Calculated properties

| Formula | Symmetry | Functional | CIELAB lightness L* | Color coordinate a* | CIELAB yellow-blue coordinate b* | Chroma C* |
|---|---|---|---|---|---|---|
| W3PdB3 | Cmcm | DFT (r2SCAN) | 79 | -2 | 2 | 2 |
| BaPd2Ga5 | Immm | DFT (r2SCAN) | 85 | -1 | 6 | 6 |
| Sr2Au3InAl4 | P-4m2 | DFT (r2SCAN) | 82 | 0.00 | 9 | 9 |
| Y2PdAu3Ga4 | P-4m2 | DFT (r2SCAN) | 79 | 2 | 11 | 11 |
| Ti2IrPd2PtAl2 | P-4m2 | DFT (r2SCAN) | 70 | -1 | 0.00 | 1 |
| ordered Ba0.25Sr0.75Mg | P4/mmm | DFT (r2SCAN) | 81 | -5 | 1 | 6 |
| HfTa2Ru | Immm | DFT (r2SCAN) | 81 | 1 | 0.00 | 1 |
| La2Rh3Ir3B4 | P2/m | DFT (r2SCAN) | 76 | 3 | 6 | 7 |